Sn3Ga4In2 in C2/m, No. 12 by DFT-r2SCAN => volume per atom 24 Å³ per atom
PuCd2O5 in Cmcm, No. 63 by r2SCAN+U => shortest Pu–O distance 1.96 Å, shortest Cd–O distance 2.21 Å
K2FeS2F in P-3m1 by DFT-r2SCAN => energy separation to the next valence band of the same spin 0.00 eV
W2V3Fe3Li4O16 in P1, No. 1 by r2SCAN+U => 2p-projected electron count per O site in the occupied bands 5.0, normalized first moment of the occupied O 2p projected density of states about the VBM -4.59 eV
La6Ge2Te3S in C2/m, No. 12 by r2SCAN+rVV10 => volume-normalized absorption cross section of a small nanosphere in water (400–700 nm) 14 μm²/μm³, volume-normalized absorption cross section of a small nanosphere in water (700–1350 nm) 8.2 μm²/μm³
Sn2SbSe6 in C2/m by r2SCAN+rVV10 => Re ε_r at 633 nm wavelength 9.5, absorptive part ε_2 of the complex permittivity for 633 nm light 2.9
Zn8Hf3Sc in P3m1, No. 156 by DFT-r2SCAN => normalized volume derivative of the magnetic moment, (V/M)(dM/dV) 0.49, K 113 GPa
C10H12CuN4O4 in P2_1/c, No. 14 by r2SCAN+rVV10 => elastic stiffness constant C44 5.2 GPa, elastic stiffness constant C55 12.1 GPa, elastic stiffness constant C66 10.7 GPa, elastic stiffness constant C15 -2.4 GPa, elastic stiffness constant C25 0.7 GPa, elastic stiffness constant C35 -15.2 GPa